First-principles data

Task: estimate the HSE06 result for rhombohedral lanthanum nickel manganite [R3̄].
Answer: maximum absolute site-projected moment within Mn spheres 2.72 μB and maximum absolute site-projected moment within Ni spheres 1.67 μB
Experiment gives La2NiMnO6 (double perovskite) an ordered moment of 3 μB (ceramic, for Mn, neutron diffraction) and an ordered moment of 1.9 μB (ceramic, for Ni, neutron diffraction).

Task: estimate the HSE06 result for LiZn2Mn3O8 [C2/m].
Answer: maximum absolute site-projected moment within Mn spheres 3.32 μB

Task: estimate the HSE06 result for MnGeF₆ [P2₁/c].
Answer: maximum absolute site-projected moment within Mn spheres 4.30 μB

Q: What does HSE06 give for SrCu₇O₁₂ [Im3̄]?
A: The maximum absolute site-projected moment within Cu spheres is 0.97 μB.

Task: estimate the HSE06 result for RbMgVBr6 [C2].
Answer: maximum absolute site-projected moment within V spheres 1.84 μB

Q: What does HSE06 give for RhGeF₆ [P1̄]?
A: The maximum absolute site-projected moment within Rh spheres is 0.72 μB.

Task: estimate the HSE06 result for MnV₃O₉ [C2/c].
Answer: maximum absolute site-projected moment within Mn spheres 3.29 μB

Task: estimate the HSE06 result for Mo2P4O15 [P21/c].
Answer: maximum absolute site-projected moment within Mo spheres 0.41 μB

Q: What does HSE06 give for Rb₃VF₆ [P1̄]?
A: The maximum absolute site-projected moment within V spheres is 1.55 μB.

Task: estimate the HSE06 result for CsFeCl4 [Pnma].
Answer: maximum absolute site-projected moment within Fe spheres 3.93 μB and maximum absolute site-projected moment within Cl spheres 0.14 μB

Task: estimate the HSE06 result for CuNi₂S₄ [Cmmm].
Answer: maximum absolute site-projected moment within Ni spheres 0.83 μB

Q: What does HSE06 give for CaLaMnRuO₆ [Pc]?
A: The maximum absolute site-projected moment within Mn spheres is 4.04 μB and the maximum absolute site-projected moment within Ru spheres is 1.52 μB.

Q: What does HSE06 give for K₁₄Fe₄O₁₃ [P2₁/c]?
A: The maximum absolute site-projected moment within Fe spheres is 3.73 μB and the maximum absolute site-projected moment within O spheres is 0.21 μB.

Q: What does HSE06 give for SrCaCuS₃ [Cmcm]?
A: The maximum absolute site-projected moment within Cu spheres is 0.39 μB and the maximum absolute site-projected moment within S spheres is 0.14 μB.

Q: What does HSE06 give for Rb₂NaTiCl₆ [Immm]?
A: The maximum absolute site-projected moment within Ti spheres is 0.82 μB.

Task: estimate the HSE06 result for La2InO2 [I4/mmm].
Answer: maximum absolute site-projected moment within In spheres 0.51 μB

Task: estimate the HSE06 result for Li3MgNi3O8 [P1].
Answer: maximum absolute site-projected moment within Ni spheres 0.89 μB

Q: What does HSE06 give for FrZnF4 [I4/mcm]?
A: The maximum absolute site-projected moment within Zn spheres is 0.30 μB and the maximum absolute site-projected moment within F spheres is 0.18 μB.

Task: estimate the HSE06 result for KMnBrCl₂ [P4/mmm].
Answer: maximum absolute site-projected moment within Mn spheres 4.44 μB

Task: estimate the HSE06 result for ordered TiI₁.₅Br₁.₅ [Pm].
Answer: maximum absolute site-projected moment within Ti spheres 0.80 μB

Q: What does HSE06 give for Ag₂AlSnSe₄ [I4̄]?
A: The maximum absolute site-projected moment within Sn spheres is 0.14 μB and the maximum absolute site-projected moment within Se spheres is 0.11 μB.

Q: What does HSE06 give for NaMg₂VF₈ [Cmmm]?
A: The maximum absolute site-projected moment within V spheres is 1.54 μB.

Task: estimate the HSE06 result for K₃HgF₆ [P2₁/c].
Answer: maximum absolute site-projected moment within Hg spheres 0.37 μB and maximum absolute site-projected moment within F spheres 0.17 μB

Q: What does HSE06 give for Rb₂NaWF₆ [Fm3̄m]?
A: The maximum absolute site-projected moment within W spheres is 1.49 μB.